Calculated properties

DFT-PBEsol gives WMnCoGa [I4/mmm] (remark: doubtful: the cell and its end members may not have kept one structure) an energy of mixing from WCo2Ga and WMn2Ga in the P4/mmm structure of 35.05 meV/atom.